{"compound": "bare, unpassivated (0001) surface of the α polymorph of Al2O3", "system": "surface O atom (bonded to 3 Al, and to Nb of the adsorbate; 0.1 Å below the adsorbate-free surface's top heavy atom; O-Al 1.81 to 1.99 Å, O-adsorbate Nb 2.23 Å) beside reacted NbCl5 (split into Cl4Nb (on Al and O) and Cl (on Al)), adsorption density 0.73 nm⁻²", "method": "r²SCAN ΔSCF on r²SCAN+rVV10 geometries", "remark": "its lab check passed, but had no case like this; other products may be lower", "O 1s XPS peak position on a binding-energy scale zeroed at the adsorbate-free surface's vacuum level and calibrated with one measured line [eV]": 536.21, "ΔE_B(O 1s) relative to the substrate line [eV]": 0.88, "O 1s XPS shift due to initial-state effects, measured from the substrate's own peak [eV]": 1.12, "core-hole screening contribution to the O 1s BE shift relative to the substrate signal [eV]": -0.24}
{"compound": "α-cristobalite SiO2(101) slab with single (Q3) silanols at a coverage of 4.9 nm⁻²", "system": "O atom (in C6H18N3O3Sn; bonded to 2 O) of the adsorbed product of the step O-Sn(NMe2)3* + O3 → O-Sn(NMe2)2(NMeCH2-OOOH)* (earlier: Sn(NMe2)4 binds at O-H and loses NMe2 as HNMe2), adsorption density 0.61 nm⁻²", "method": "r²SCAN ΔSCF on r²SCAN+rVV10 geometries", "remark": "its lab check passed, but had no case like this; the product may have lower forms; less sure, as electrons probably drifted into a level that the hole pulls down", "O 1s XPS peak position on a binding-energy scale zeroed at the adsorbate-free surface's vacuum level and calibrated with one measured line [eV]": 540.89, "ΔE_B(O 1s) relative to the substrate line [eV]": 2.92, "core-hole screening contribution to the O 1s BE shift relative to the substrate signal [eV]": -0.50}
{"compound": "Cl-terminated Si(100)-(2×1) (one Cl per dimer atom)", "system": "O atom (in C3H6O; bonded to C, and to Si of the surface) of reacted acetone (inserted into a surface Si-Si bond), adsorption density 0.85 nm⁻²", "method": "HSE06 ΔSCF on r²SCAN+rVV10 geometries", "remark": "other products may be lower", "O 1s XPS peak position on a binding-energy scale zeroed at the adsorbate-free surface's vacuum level and calibrated with one measured line [eV]": 537.11}
{"compound": "bare m-ZrO2(-111) surface", "system": "surface O atom (bonded to 3 Zr, and to Zr of the adsorbate; 0.5 Å below the adsorbate-free surface's top heavy atom; one of 2 alike) beside reacted Zr(NMe2)4 (split into C6H18N3Zr (on O and Zr) and C2H6N (on Zr)), adsorption density 0.75 nm⁻²", "method": "HSE06 ΔSCF on r²SCAN+rVV10 geometries", "remark": "its lab check passed, but had no case like this; other products may be lower", "O 1s XPS peak position on a binding-energy scale zeroed at the adsorbate-free surface's vacuum level and calibrated with one measured line [eV]": 535.11, "ΔE_B(O 1s) relative to the substrate line [eV]": -0.06}
{"compound": "hydroxylated monoclinic HfO2 (-111) facet with 2.3 terminal OH and 2.3 μ-OH groups per nm²", "system": "surface O atom (bonded to 2 H and Hf; 0.2 Å above the adsorbate-free surface's top heavy atom) beside intact adsorbed HfI4, adsorption density 0.76 nm⁻²", "method": "r²SCAN ΔSCF on r²SCAN+rVV10 geometries", "remark": "its lab check passed, but had no case like this; at best metastable, as a reacted form is lower; a bond of the surface opens", "O 1s XPS peak position on a binding-energy scale zeroed at the adsorbate-free surface's vacuum level and calibrated with one measured line [eV]": 539.31, "ΔE_B(O 1s) relative to the substrate line [eV]": 4.11, "O 1s XPS shift due to initial-state effects, measured from the substrate's own peak [eV]": 2.28, "core-hole screening contribution to the O 1s BE shift relative to the substrate signal [eV]": 1.83}
{"compound": "hydroxylated wurtzite ZnO(10-10), with 3.0 terminal OH, 3.0 bridging OH and 3.0 H2O per nm²", "method": "PBEsol ΔSCF on r²SCAN+rVV10 geometries", "vacuum-referenced O 1s XPS binding energy of the interior component at a depth of roughly 6 Å (calibrated to a single measured peak) [eV]": 535.05}
{"compound": "monoclinic HfO2(010) between W(110) electrodes", "system": "mean line of the regular O atoms 3 to 5.5 Å from the metal in the monoclinic HfO2(010) in a stack", "method": "r²SCAN ΔSCF", "remark": "one small model of the interface; the oxide's binding energies are probably too high", "E_B(O 1s) relative to E_F, calibrated to one measured peak [eV]": 530.94}
{"compound": "bare NiSi (010) substrate (Pnma axes, b < a, c)", "system": "O atom (in Cl3OW; bonded to W, and to Si of the surface) of reacted WOCl4 (split into Cl3OW (on Ni and Si) and Cl (on Si)), adsorption density 0.89 nm⁻²", "method": "PBEsol ΔSCF on r²SCAN+rVV10 geometries", "remark": "its lab check passed, but had no case like this; the thin slab distorts; the surface is metastable, as it has a lower form; other products may be lower", "E_B(O 1s) (E_F = 0, calibrated to one experimental line) [eV]": 530.89}
{"compound": "uncovered (110) face of molybdenum", "system": "O atom (in C5H13O2Si; bonded to C and Si, and to 2 Mo of the surface) of reacted Si(nPr)(OMe)3 (split into C5H13O2Si (on Mo) and CH3O (on Mo)), adsorption density 0.65 nm⁻²", "method": "PBEsol ΔSCF on r²SCAN+rVV10 geometries", "remark": "its lab check passed, but had no case like this; other products may be lower", "E_B(O 1s) (E_F = 0, calibrated to one experimental line) [eV]": 532.93}
{"compound": "aluminum-doped HfO2/SiO2 on (001) silicon", "system": "mean line of the regular O atoms inside the amorphous SiO2 on the channel's lower face in a stack", "method": "PBEsol ΔSCF on HSE06 geometries", "remark": "one small model of the interface; includes this model's interface dipole", "O 1s binding energy relative to the Si valence band maximum, calibrated to one experimental peak [eV]": 532.49}
{"compound": "bare amorphous InGaZnO4 substrate", "system": "surface O atom (bonded to 2 Ga, and to Si of the adsorbate; 0.2 Å below the adsorbate-free surface's top heavy atom) beside intact adsorbed Si(OEt)4, adsorption density 0.86 nm⁻²", "method": "r²SCAN ΔSCF on r²SCAN+rVV10 geometries", "remark": "its lab check passed, but had no case like this; one small patch, and a learned potential made the glass; at best metastable, as a reacted form is lower", "O 1s XPS peak position on a binding-energy scale zeroed at the adsorbate-free surface's vacuum level and calibrated with one measured line [eV]": 537.04, "ΔE_B(O 1s) relative to the substrate line [eV]": 1.00, "O 1s XPS shift due to initial-state effects, measured from the substrate's own peak [eV]": 0.31, "core-hole screening contribution to the O 1s BE shift relative to the substrate signal [eV]": 0.69}
{"compound": "(111) face of TiN with a full O adlayer, one-third H-capped, occupying the positions of the missing next N layer", "system": "surface O atom (bonded to 3 Ti, and to Mo of the adsorbate; 0.1 Å above the adsorbate-free surface's top heavy atom) beside reacted Mo(NMe2)4 (turned into C8H27MoN4 (with H3 from the slab, on O)), adsorption density 1.08 nm⁻²", "method": "PBEsol ΔSCF on r²SCAN+rVV10 geometries", "remark": "its lab check passed, but had no case like this; an idealized termination; other products may be lower", "E_B(O 1s) (E_F = 0, calibrated to one experimental line) [eV]": 530.83}
{"compound": "stack of HfO2 (monoclinic, (010) orientation) between TiN(001) electrodes with its oxygen content raised by 3.7 atoms/nm²", "system": "O atom (bonded to 1 Ti at 1.96 Å and 2 Hf at 2.02 to 2.04 Å; 0.1 Å from the defect's centre; 1.9 Å into the monoclinic HfO2(010) from the electrode's outer plane) at an O vacancy (2.0 Å into the monoclinic HfO2(010) from the electrode's outer plane) in a stack", "method": "LAK ΔSCF on r²SCAN geometries", "remark": "atoms' shifts narrowly missed their lab check; one small model of the interface; includes a wider rearrangement of the stack; atoms move off their sites; the defect has rebonded away from its first site; the oxide's binding energies are probably too high", "E_B(O 1s) relative to E_F, calibrated to one measured peak [eV]": 530.66}
{"compound": "fluorinated bixbyite In2O3(111) at a bridging F coverage of 3.4 nm⁻²", "system": "surface O atom (bonded to 4 In; 2.2 Å below the surface's top heavy atom; one of 3 alike)", "method": "PBEsol ΔSCF on r²SCAN+rVV10 geometries", "remark": "its lab check passed, but had no case like this", "E_B(O 1s) (E_vac = 0, calibrated to one experimental line) [eV]": 535.32, "ΔE_B(O 1s) relative to the substrate line [eV]": -0.26}
{"compound": "amorphous Si3N4 with NH2 and NH surface densities of 4.3 and 4.3 nm⁻², respectively", "system": "O atom (bonded to O, and to Si of the surface) of intact adsorbed O3, adsorption density 0.86 nm⁻²", "method": "r²SCAN ΔSCF on r²SCAN+rVV10 geometries", "remark": "its lab check passed, but had no case like this; one small patch, and a learned potential made the glass; the surface is metastable, as it has a lower form; at best metastable, as a reacted form is lower; less sure, as electrons probably drifted into a level that the hole pulls down", "O 1s XPS peak position on a binding-energy scale zeroed at the adsorbate-free surface's vacuum level and calibrated with one measured line [eV]": 536.56}
{"compound": "AlN(0001) with its top Al layer fully capped by NH2 and NH3 in a 3:1 ratio", "system": "O atom (in CHO2, which has no bond to the surface; bonded to C; accepting 2 H bonds from N; one of 2 alike) of reacted HCOOH (split into CHO2 (with no bond to the surface) and H (on N)), adsorption density 1.00 nm⁻²", "method": "r²SCAN ΔSCF on r²SCAN+rVV10 geometries", "remark": "its lab check passed, but had no case like this; the slab has an unscreened polarization field; the slab's own field lowers the top's lines by roughly 0.55 eV against the substrate's; other products may be lower", "O 1s XPS peak position on a binding-energy scale zeroed at the adsorbate-free surface's vacuum level and calibrated with one measured line [eV]": 534.77}
{"compound": "o-phase Hf0.5Zr0.5O2 with W(001) top and bottom electrodes and 6.0 added O per nm²", "system": "O atom (bonded to 2 Zr at 2.10 to 2.33 Å and 2 Hf at 2.15 to 2.20 Å; 4.1 Å into the orthorhombic Hf0.5Zr0.5O2 from the electrode's outer plane that the polarization points towards) in a stack", "method": "r²SCAN ΔSCF", "remark": "atoms' shifts narrowly missed their lab check; one small model of the interface; the stack has a lower, rebuilt form; the oxide's binding energies are probably too high", "E_B(O 1s) relative to E_F, calibrated to one measured peak [eV]": 531.05}
{"compound": "Mo(110)/monoclinic HfO2(010)/Mo(110) with an excess of 5.6 O atoms nm⁻²", "system": "O atom (bonded to 2 Hf at 2.23 to 2.28 Å and 3 Mo at 2.27 to 2.47 Å; 1.6 Å into the monoclinic HfO2(010) from the electrode's outer plane) in a stack", "method": "PBEsol ΔSCF on r²SCAN geometries", "remark": "atoms' shifts narrowly missed their lab check; one small model of the interface; the oxide's binding energies are probably too high", "E_B(O 1s) relative to E_F, calibrated to one measured peak [eV]": 531.00}
{"compound": "gaseous trimethoxoaluminium (Al(OMe)3)", "system": "O atom (bonded to C and Al; one of 3 alike), in the isolated-molecule limit", "method": "RPBE ΔSCF on r²SCAN+rVV10 geometries", "remark": "its lab check passed, but lacked some of these elements", "E_B(O 1s) (E_vac = 0, calibrated to one experimental line) [eV]": 537.47, "O 1s BE shift from O with 2 bonded H neighbors in H2O vapor [eV]": -2.43}
{"compound": "Ir(111)-(2×2)-O (θ = 1/4, fcc sites)", "system": "O atom (in O2; bonded to O, and to Ir of the surface) of reacted O3 (split into O2 (on Ir) and O (on Ir)), adsorption density 0.98 nm⁻²", "method": "r²SCAN ΔSCF on r²SCAN+rVV10 geometries", "remark": "other products may be lower", "E_B(O 1s) (E_F = 0, calibrated to one experimental line) [eV]": 530.61}
{"compound": "amorphous Al2O3 layer between (110)-oriented tungsten electrodes with an additional 6.2 oxygen atoms per square nanometre", "system": "O atom (bonded to 3 W at 2.04 to 2.20 Å; 1.3 Å outside the electrode's outer plane) in a stack", "method": "LAK ΔSCF on r²SCAN geometries", "remark": "atoms' shifts narrowly missed their lab check; one small model of the interface; the stack has a lower, rebuilt form; the oxide's binding energies are probably too high", "E_B(O 1s) relative to E_F, calibrated to one measured peak [eV]": 530.63}
{"compound": "uncovered (111) face of copper", "system": "O atom (in OS; bonded to S, and to Cu of the surface) of reacted SOCl2 (split into OS (on Cu) and 2 × Cl (on Cu)), adsorption density 1.14 nm⁻²", "method": "r²SCAN ΔSCF on r²SCAN+rVV10 geometries", "remark": "other products may be lower", "E_B(O 1s) (E_F = 0, calibrated to one experimental line) [eV]": 529.44}
{"compound": "OH-terminated 4H-SiC(0001) (one OH per surface Si atom)", "system": "surface O atom (bonded to H and Si, and to O of the adsorbate; donating an H bond to O; level with the adsorbate-free surface's top heavy atom) beside adsorbed atomic O, adsorption density 1.02 nm⁻²", "method": "r²SCAN ΔSCF on r²SCAN+rVV10 geometries", "remark": "an idealized termination; at best metastable, as a reacted form is lower; less sure, as electrons probably drifted into a level that the hole pulls down", "O 1s XPS peak position on a binding-energy scale zeroed at the adsorbate-free surface's vacuum level and calibrated with one measured line [eV]": 539.43}
{"compound": "O(2×2)/Ru(0001) surface with hcp-site O at 1/4 ML coverage", "system": "surface O atom (bonded to 2 Ru, and to C of the adsorbate; 0.6 Å above the adsorbate-free surface's top heavy atom) beside intact adsorbed benzaldehyde, adsorption density 0.99 nm⁻²", "method": "RPBE ΔSCF on r²SCAN+rVV10 geometries", "remark": "its lab check passed, but had no case like this; a bond of the surface opens", "E_B(O 1s) (E_F = 0, calibrated to one experimental line) [eV]": 530.54}